formula; symmetry; system; functional; result; lab value
B2 FeCo; Pm-3m, #221; -; r2SCAN, from the Fermi surface; average plasma frequency 7.20 eV; -
ScZr3O; Pm-3m, #221; (100) surface; r2SCAN meta-GGA; fluorine adsorption energy calculated with the r²SCAN functional -2.992 eV; -
Mg3Al2N4; C2/c, #15; -; r2SCAN meta-GGA; net magnetic moment μ 0.00 Bohr magnetons per atom; -
ThGe; Fm-3m; -; r2SCAN+rVV10; "ρ 9.04 g cm⁻³; E_compound − E_competing phases -134 meV atom⁻¹; cohesive energy 6.11 eV/atom; total DOS at the Fermi energy 0.24 per eV per atom"; density = 9.17 g/cm³ (NaCl type, X-ray)